Simulation summary

According to HSE06-D3(BJ)//r2SCAN+rVV10, the reaction O-GaMe2* + Me2NNH2 → O-GaMe(NHNMe2)* + CH4 (co-reactant's ligand exchange; following O-H* + GaMe3 → O-GaMe2* + CH4; the grafted Ga is bonded to one O and one OH of the surface) on low-cristobalite SiO₂(101) carrying 4.9 single (Q³) SiOH groups per 100 Å² (1.63 nm² cell) (remark: not checked against measurements; includes a rearrangement of the surface) has an energy change on reactant adsorption (adsorbed minus separated) of -1.31 eV.